formula, system, method, remark, result
the aqueous oxidation of the Ge-Si bond of Ge(OH)2F-SiH3 (a cluster model of SiGe) by H2O2, "3 further explicit waters, etchant at 1 mol/L, multistep oxidation", ωB97M-V/C-PCM//B3LYP-D4, "this method missed its lab check; in ωB97M-V/SMD it lies below a neighboring minimum, so is no barrier from that side", "relative Gibbs energy of the third transition state (hydrogen transfer, 25 °C, separated reactants = 0) -29.7 kJ/mol"
aqueous cleavage of the Si-Ge bond of Si(OSiH3)3-GeH3 (a cluster model of SiGe under its native oxide) by water, "3 further explicit waters, in pure water, associative path", PBE0-D3(BJ)/SMD//B3LYP-D4, "this method missed its lab check; in ωB97M-V/SMD it lies below a neighboring minimum, so is no barrier from that side", "relative Gibbs energy of the third transition state (hydrogen transfer, 25 °C, separated reactants = 0) 43.8 kJ/mol"
the aqueous cleavage of the Zr-O bond of Zr(OH)3-OZr(OH)3 (a cluster model of ZrO2) by HF2⁻ with NH4⁺, "3 further explicit waters, etchant at 1 mol/L, its parts already together, a path on which the metal first binds the new group", PBE0-D3(BJ)/SMD//B3LYP-D4, "this method missed its lab check; in ωB97M-V/SMD it lies below a neighboring minimum, so is no barrier from that side; includes the metal's uptake of water; the metal may hold too few waters; forms with a further bridge, which can be much lower, were left out", "relative Gibbs energy of the third transition state (Zr-F bond formation, 25 °C, separated reactants = 0) -66.3 kJ/mol; G(TS4) − G(separated reactants) for Zr-O cleavage at 25 °C -81.5 kJ/mol"